With r²SCAN+U+rVV10 shifted to the HSE06 gap, we obtain for Mn₅TiO₁₂ (C2/m, no. 12) a n(589 nm, E ⊥ ab) of 2.18, a refractive index at 589 nm for light polarized along b of 2.77 and a refractive index na at 589 nm of 2.77. Calculations on NiTi₃S₆ (P3̄1c, no. 163) with r2SCAN yield an average Bader volume per Ni atom of 10.3 Å^3, an average Bader volume per Ti atom of 8.9 Å^3 and an average Bader volume per S atom of 22.4 Å^3. Calculations on Tl₂PbPuSe₄ (P2/m, no. 10) with HSE06 yield a calculated E_gap of 0.1 eV. Calculations on Cs₂InPu₃O₁₂ (R3̄m, no. 166) with r2SCAN yield an ab-plane effective electron mass of 2.4 m_e and a c-axis electron effective mass of 3.7 m_e. Calculations on Ca₂IrGa₂ (C2/m, no. 12) with r2SCAN yield a density of states at the Fermi level with spin-orbit coupling of 0.45 per eV per atom. With r²SCAN+rVV10, we obtain for NbPd3Se4 (P-43m) a DOS at EF of 1.22 per eV per atom. With r²SCAN+rVV10, we obtain for C₇H₇N₃O₂ (Pc, no. 7) an effective mass mn* for electrons 6° away from the c axis of 1.2 m_e, an electron effective mass m* along a direction tilted 6° from the reciprocal axis a* of 7.5 m_e and an electron effective mass along b of 9.5 m_e. Calculations on Sr₂AlSi₂ (C2/m, no. 12) with r2SCAN yield an orbital-resolved DOS at EF for Sr 4d (eV⁻¹ per Sr atom) of 0.41, an orbital-resolved DOS at EF for Al 3p (eV⁻¹ per Al atom) of 0.32 and an orbital-resolved DOS at EF for Si 3p (eV⁻¹ per Si atom) of 0.28. Calculations on Y3RuZn8 (R3m) with r2SCAN yield a mean Bader charge on yttrium atoms of 1.51 e, a mean Bader charge on ruthenium atoms of -0.81 e and a mean Bader charge on zinc atoms of -0.47 e. Calculations on C₁₈H₈BrClF₂O₃ (P1̄, no. 2) with r²SCAN+rVV10 yield a C–H nearest-neighbor distance of 1.08 Å, a C–O nearest-neighbor distance of 1.22 Å, a C–F nearest-neighbor distance of 1.34 Å, a closest C–C contact distance of 1.37 Å, a C–Cl nearest-neighbor distance of 1.74 Å and a C–Br nearest-neighbor distance of 1.90 Å. With r2SCAN, we obtain for Sc₃ZrPt₁₂ (P4/mmm, no. 123) an interband ε2 at 0.5 eV of 16, an interband ε2 at 0.75 eV of 24, an interband ε2 at 1 eV of 18, an interband ε2 at 1.25 eV of 18, an interband ε2 at 1.5 eV of 20 and an interband ε2 at 2 eV of 34. With r²SCAN+rVV10, we obtain for Ba₂SnS₄ (Ama2, no. 40) a Ba 5p orbital occupancy per atom of 6.0, a band center ε_5p − E_VBM of occupied Ba states of -11.71 eV, a Sn 5s orbital occupancy per atom of 1.2, a band center ε_5s − E_VBM of occupied Sn states of -7.70 eV, a Sn 5p orbital occupancy per atom of 2.0 and a S 3p orbital occupancy per atom of 5.0. With r²SCAN+rVV10, we obtain for Ca2SnBi6 (C2/m) a density of states at the Fermi level with spin-orbit coupling of 0.36 per eV per atom. With r2SCAN, we obtain for TiAu₄Al (C2/m, no. 12) an average volume per atom of 17 Å³/atom. Calculations on NbNi₂TeSe₂ (P2₁/m, no. 11) with r²SCAN+rVV10 yield a reflectance at 450 nm of 41 %, a reflectance at 550 nm of 42 %, a reflectance at 633 nm of 39 % and a reflectance at 650 nm of 39 %. With r²SCAN+rVV10 shifted to the HSE06 gap, we obtain for Fr3P2Cl9 (P-3m1) a n(0) of 2.04, an ε∞ of 4.17, a RI at 589 nm of 2.18, a long-wavelength birefringence of 0.014, an optical birefringence at 589 nm of 0.029 and an Abbe no. of 8.2.